First-principles data

MgRhAgGa in #216 by r2SCAN -> average volume per atom 15.2 A^3/atom
MgBi2O6 in #12 by PBEsol -> density 7.006 g/cm^3, nearest-neighbor distance averaged over all atoms 2.011 Å, a-axis lattice constant 10.77 Å, b-axis lattice constant 3.594 Å, c-axis length 6.631 Å, conventional-cell β 96.37 degrees
Mg2BeSe3 in #9 by PBEsol (remark: without LO-TO splitting) -> ω_max(Γ) 476 1/cm
NaLiBe2Sb2 in #164, +2.4% uniaxial strain along [11-20] by DD-RSH-CAM -> calculated E_gap 1.18 eV
Ga3BN3P in P3m1 by HSE06 -> calculated Eg^dir 1.358 eV
ZrTi4VN6 in #156 by r2SCAN -> formation energy from the elements -1.78 eV atom⁻¹
Pb4SnTe5 in R-3m by HSE06 -> average volume per atom 34.1 A^3/atom
TiHf2O6 in P-31m by PBEsol -> average volume per atom 11.4 A^3/atom
RbSbO2 in #15 by HSE06 -> calculated E_gap 3.22 eV
LiICl2 in P63/mmc by PET-OMAD-S+D3(BJ) (machine-learned potential) -> minimum optical phonon frequency ω_min at the Γ point (imaginary modes negative) 13.51 1/cm
TaNbWMo3 in #6, on the lattice of TaNbWRu3 by HSE06 -> electronic density of states near the Fermi level (within about 0.2 eV) 0.402 states/eV per atom
GeSi2 in #119 by GFN1-xTB (tight binding) -> calculated E_gap 0.37 eV
Hf3Si5C8 in #156 by PET-MAD-S 1.6 (machine-learned potential) -> average volume per atom 12.4 A^3/atom
CeCuGe in #194, -0.8% biaxial strain in the (0001) plane by PET-OMat-S (machine-learned potential) -> strain energy 0.923 meV atom⁻¹, mean in-plane stress σ∥ (positive = tensile) -0.879 GPa
copper(I) dicyanamide in #63 by rev-vdW-DF2 -> formation energy from the elements 0.28 eV atom⁻¹
Pb4SSe2Te in #123 by PBEsol (remark: without LO-TO splitting) -> ω_max(Γ) 182 1/cm